DFT results

Task: estimate the GW (G0W0 from PBEsol) result for trigonal MgZn2S2Se [P3m1].
Answer: theoretical smallest direct gap 2.562 eV

Q: What does PBE0@PBE give for trigonal InAl2N3 [P3m1] (-3% isotropic strain within the (0001) plane)?
A: The theoretical smallest direct gap is 2.809 eV.

Q: What does SCAN give for monoclinic TiSi2O6 [C2] ((001) in-plane biaxial strain of -2.4%, no out-of-plane cell relaxation)?
A: The theoretical smallest direct gap is 4.907 eV.

Task: estimate the LDA result for hexagonal Al2SeS [P-6m2] (+1.6% isotropic strain within the (0001) plane).
Answer: theoretical smallest direct gap 1.793 eV